DFT results

Crystal; System; Theory; Remark; Isotropic ³¹P hyperfine coupling constant [MHz]; ³¹P anisotropic hyperfine coupling constant b (A∥ = a + 2b) [MHz]
GaP; defect pair of a substitutional cadmium impurity at the gallium site and a substitutional magnesium impurity at the gallium site, charge -1, spin 1/2, about Cs symmetry, nucleus: P with 4 Ga at 2.36 to 2.37 Å, 7.72 Å from the atom with the most spin; r2SCAN on HSE06 geometries; the isotropic part lacks core polarization; 23.5; 13.0
InP; defect pair of a substitutional selenium impurity at the phosphorus site and a vacant indium site, charge -1, spin 1/2, about Cs symmetry, nucleus: P with 3 In at 2.51 to 2.53 Å, 4.02 Å from the atom with the most spin, mean of 2 alike; r2SCAN on HSE06 geometries; the isotropic part lacks core polarization; 68.8; 8.75